First-principles data

PET-OMAD-S (machine-learned potential) run on (100) YSc2InN4 surface (I-4m2, tetragonal), 11.7 Å film finished: surface energy = 1.04 J/m2
PBEsol run on ZrNi4Zn (F-43m), Ti substituting for Zr, 1 in 4 finished: lattice constant a = 6.653 Å, mean distance from the doped site to its 16 nearest neighbours = 2.754 Å, change in volume per atom = -1.427 %
PBE run on LiBeAs (P4/nmm), (100) surface, 3.7 Å film (remark: doubtful: it includes the strain energy of another functional's geometry) finished: surface energy = 0.54 J/m2
PBE run on Li3In (I4/mmm), (100) surface, 4.2 Å film finished: surface energy = 0.58 J/m2
GFN1-xTB (tight binding) run on In3P2As (Cm, monoclinic) finished: elastic Debye temperature = 234.0 K
MACE-MPA-0+D3(BJ) (machine-learned potential) run on GaAl3As3Sb (Cm, monoclinic) finished: formation energy = -0.31 eV/atom
PBEsol run on Pb3GeSn2 (Imm2), (010) surface, 7.0 Å film finished: mean distance to the nearest neighbour = 2.851 Å, distance between the film's outermost nuclei = 5.509 Å, shortest distance between two atoms = 2.753 Å
WC run on L21-TiNi2Al finished: density of states within about 0.4 eV of the Fermi level = 0.760 states/eV per atom